First-principles data

crystal	space group	theory	result
K2La2ZrO6	Cmcm	r²SCAN	magnetic moment per atom 0.0 μB per atom
Fm-3m MgO(100) on P4/nmm LaSF(001)	-	r2SCAN+rVV10 with HSE06 band edges	hole barrier from the film into the substrate 0.790 eV; electron barrier from the substrate into the film 5.13 eV